Computed values

compound, symmetry, case, method, remark, isotropic ¹⁷⁷Hf hyperfine coupling a [MHz], axial ¹⁷⁷Hf hyperfine coupling b (A∥ = a + 2b) [MHz]
monoclinic HfO2, P2_1/c, "Li interstitial, charge 0, spin 1/2, about C1 symmetry, nucleus: Hf with 7 O at 2.05 to 2.26 Å, 5.62 Å from the atom with the most spin", r2SCAN on HSE06 geometries, "hardly checked against measurements for such a metal; this charge is never the stable one; the orbital term is left out, and may be large; the isotropic part lacks core polarization", 15.4, -0.42